DFT results

LAK on r2SCAN geometries predicts that a Zn atom (neighbours O at 1.95, 1.99 and 2.03 Å; H at 1.65 Å; nearest metal Ga at 2.74 Å; 1.65 Å from the defect) at an O vacancy with one H 2.1 Å away (charge -1; as H on metal; the missing O was bonded to 2 Ga and 1 Zn; the metals nearest to the vacant site are Ga at 1.4 Å, Ga at 1.4 Å, Zn at 1.9 Å, Ga at 3.8 Å and In at 3.8 Å) in amorphous InGaZnO4 with a low mass density of 5.24 g cm⁻³ (remark: such values missed their lab check; a learned potential made the glass; metals trap two of the electrons, and in HSE06 such forms are almost never as stable as charge +1) has a ⁶⁷Zn quadrupole coupling C_Q (eQV_zz/h) of 16.1 MHz and a quadrupolar asymmetry parameter η_Q of 0.83.
DFT (r2SCAN) predicts that a Zn atom (bonded to 4 O; 3.71 Å from the defect) at an O vacancy holding one H (charge -1; as H on metal; the missing O was bonded to 1 Ga and 3 Zn; nearest metals Zn at 1.7 Å, Ga at 1.9 Å, Zn at 1.9 Å, Zn at 2.0 Å and Zn at 3.5 Å) in non-crystalline Ga-Zn oxide of metal composition Ga:Zn = 1:2 (remark: such values missed their lab check; a learned potential made the glass; it may ionize in a larger cell; metals trap two of the electrons, and in HSE06 such forms are almost never as stable as charge +1) has a ⁶⁷Zn quadrupole coupling C_Q (eQV_zz/h) of 19.0 MHz and a quadrupolar asymmetry parameter η_Q of 0.60.
DFT (r2SCAN) predicts that a Zn atom (bonded to 4 O; to 5 O without the defect; 2.68 Å from the defect) at an O vacancy holding one H (charge +1; as H on metal; the missing O was bonded to 3 In and 2 Zn; nearest metals Zn at 1.9 Å, In at 2.1 Å, In at 2.5 Å, In at 2.7 Å and Zn at 2.7 Å) in non-crystalline In-Zn oxide of metal composition In:Zn = 1:2 (remark: such values missed their lab check; a learned potential made the glass) has a ⁶⁷Zn quadrupole coupling C_Q (eQV_zz/h) of 9.9 MHz and a quadrupolar asymmetry parameter η_Q of 0.46.
DFT (r2SCAN) gives a Zn atom (bonded to 4 O and 1 H; to 4 O without the defect; 1.90 Å from the defect) at an O vacancy holding one H (charge -1; as H on metal; the missing O was bonded to 2 Ga and 2 Zn; nearest metals Ga at 1.1 Å, Ga at 1.7 Å, Zn at 2.3 Å, Zn at 2.4 Å and Zn at 3.5 Å) in non-crystalline Ga-Zn oxide of metal composition Ga:Zn = 1:1 (remark: such values missed their lab check; a learned potential made the glass; metals trap two of the electrons) a ⁶⁷Zn quadrupole coupling C_Q (eQV_zz/h) of 11.0 MHz and a quadrupolar asymmetry parameter η_Q of 0.17.
HSE06 on r2SCAN geometries gives a Zn atom (bonded to 4 O; 3.10 Å from the defect) at two interstitial H from a split H2 (charge 0; as one H on metal and a hydroxyl; the metals nearest to either H are Zn at 1.6 Å, Zn at 1.7 Å, In at 2.6 Å, Zn at 2.6 Å and In at 2.6 Å) in non-crystalline In-Zn oxide of metal composition In:Zn = 2:1 (remark: such values missed their lab check; a learned potential made the glass; the sign means little, as η is near 1) a ⁶⁷Zn quadrupole coupling C_Q (eQV_zz/h) of -10.9 MHz.
LAK on r2SCAN geometries gives a Zn atom (bonded to 4 O at 1.97 to 2.01 Å) in amorphous In-Ga-Zn oxide (In:Ga:Zn = 2:1:3) (defect-free, quenched sample 6) (remark: such values missed their lab check; a learned potential made the glass) a ⁶⁷Zn quadrupole coupling C_Q (eQV_zz/h) of 44.7 MHz.
HSE06 on r2SCAN geometries gives a Zn atom (bonded to 4 O; 2.70 Å from the defect) at interstitial H (charge -1; as a hydroxyl; nearest metals Zn at 2.2 Å, Zn at 2.4 Å, In at 2.5 Å, Zn at 2.7 Å and In at 2.7 Å) in amorphous In-Ga-Zn-O (In:Ga:Zn = 5:1:6) (remark: such values missed their lab check; a learned potential made the glass; it may ionize in a larger cell; metals trap two of the electrons, and in HSE06 such forms are almost never as stable as charge +1) a ⁶⁷Zn quadrupole coupling C_Q (eQV_zz/h) of 36.2 MHz.
LAK on r2SCAN geometries predicts that a Zn atom (bonded to 3 O and 1 H; to 4 O without the defect; 1.74 Å from the defect) at interstitial H (charge -1; as H on metal; nearest metals Zn at 1.7 Å, Zn at 1.7 Å, Zn at 1.7 Å, Zn at 3.3 Å and Zn at 3.4 Å) in non-crystalline In-Zn oxide of metal composition In:Zn = 1:5 (remark: such values missed their lab check; a learned potential made the glass; usually not the lowest form at this charge) has a ⁶⁷Zn quadrupole coupling C_Q (eQV_zz/h) of -19.6 MHz.
HSE06 on r2SCAN geometries gives a Zn atom (bonded to 4 O; 3.19 Å from the defect) at an O vacancy with one H 4.1 Å away (charge -1; as H on metal; the missing O was bonded to 2 In and 2 Zn; the metals nearest to the vacant site are Zn at 1.6 Å, In at 1.8 Å, In at 2.5 Å, In at 3.1 Å and Zn at 3.3 Å) in amorphous In-Zn oxide (In:Zn = 1:1) (remark: such values missed their lab check; a learned potential made the glass; metals trap two of the electrons, and in HSE06 such forms are almost never as stable as charge +1) a ⁶⁷Zn quadrupole coupling C_Q (eQV_zz/h) of 17.1 MHz.
DFT (r2SCAN) predicts that a Zn atom (bonded to 4 O; 3.64 Å from the defect) at an O vacancy (charge +2; the missing O was bonded to 2 In, 1 Ga and 1 Zn; nearest metals In at 2.0 Å, Ga at 2.1 Å, In at 2.6 Å, Zn at 2.8 Å and Zn at 3.2 Å) in amorphous In-Ga-Zn-O (In:Ga:Zn = 3:1:2) (remark: such values missed their lab check; a learned potential made the glass; includes a lasting rearrangement of the glass; the sign means little, as η is near 1) has a ⁶⁷Zn quadrupole coupling C_Q (eQV_zz/h) of 26.9 MHz and a quadrupolar asymmetry parameter η_Q of 0.99.
LAK on r2SCAN geometries predicts that a Zn atom (neighbours O at 1.75 and 1.76 Å; nearest metal Zn at 2.78 Å; 2.42 Å from the defect) at an O vacancy (charge +2; the missing O was bonded to 4 Zn; nearest metals Zn at 2.3 Å, Zn at 2.4 Å, Zn at 2.6 Å, Zn at 3.3 Å and Zn at 3.4 Å) in non-crystalline Ga-Zn oxide of metal composition Ga:Zn = 1:5 (remark: such values missed their lab check; a learned potential made the glass) has a ⁶⁷Zn quadrupole coupling C_Q (eQV_zz/h) of -61.8 MHz and a quadrupolar asymmetry parameter η_Q of 0.10.
HSE06 on r2SCAN geometries gives a Zn atom (bonded to 4 O; 3.16 Å from the defect) at interstitial H (charge -1; as a hydroxyl; nearest metals In at 2.6 Å, In at 2.7 Å, In at 2.8 Å, Zn at 3.2 Å and In at 3.2 Å) in amorphous In-Ga-Zn-O (In:Ga:Zn = 4:1:1) (remark: such values missed their lab check; a learned potential made the glass; it may ionize in a larger cell; metals trap two of the electrons, and in HSE06 such forms are almost never as stable as charge +1) a ⁶⁷Zn quadrupole coupling C_Q (eQV_zz/h) of 16.8 MHz.
LAK on r2SCAN geometries predicts that a Zn atom (bonded to 4 O at 1.89 to 2.07 Å) in amorphous In-Ga-Zn-O (In:Ga:Zn = 1:3:6) (non-defective cell, melt-quench realization 7) (remark: such values missed their lab check; a learned potential made the glass) has a ⁶⁷Zn quadrupole coupling C_Q (eQV_zz/h) of 15.6 MHz.
LAK on r2SCAN geometries gives a Zn atom (bonded to 5 O; 2.84 Å from the defect) at interstitial H (charge +1; as a hydroxyl; nearest metals Ga at 2.5 Å, Zn at 2.6 Å, Zn at 2.8 Å, In at 2.9 Å and In at 2.9 Å) in amorphous In-Ga-Zn-O (In:Ga:Zn = 2:3:1) (remark: such values missed their lab check; a learned potential made the glass) a ⁶⁷Zn quadrupole coupling C_Q (eQV_zz/h) of -13.3 MHz.
DFT (r2SCAN) gives a Zn atom (bonded to 5 O; to 4 O without the defect; 2.64 Å from the defect) at interstitial H (charge +1; as a hydroxyl; nearest metals Zn at 2.4 Å, Ga at 2.4 Å, Ga at 2.5 Å, Zn at 2.6 Å and Ga at 2.7 Å) in amorphous Ga-Zn oxide (Ga:Zn = 2:1) (remark: such values missed their lab check; a learned potential made the glass) a ⁶⁷Zn quadrupole coupling C_Q (eQV_zz/h) of -28.0 MHz and a quadrupolar asymmetry parameter η_Q of 0.30.
LAK on r2SCAN geometries predicts that a Zn atom (bonded to 4 O; 2.97 Å from the defect) at an O vacancy holding one H (charge -1; as H on metal; the missing O was bonded to 3 In and 1 Zn; nearest metals In at 1.6 Å, In at 2.0 Å, Zn at 2.3 Å, In at 2.7 Å and In at 3.6 Å) in non-crystalline In-Zn oxide of metal composition In:Zn = 1:3 (remark: such values missed their lab check; a learned potential made the glass; it may ionize in a larger cell; metals trap two of the electrons, and in HSE06 such forms are almost never as stable as charge +1) has a ⁶⁷Zn quadrupole coupling C_Q (eQV_zz/h) of 18.8 MHz.